HSE06 hybrid DFT gives Ir₄As₄Te₃Se (R3) a V/N of 19 Å³ per atom. optPBE-vdW predicts that Cs2LiMnCl6 (Fm-3m) has a V/N of 26 Å³ per atom.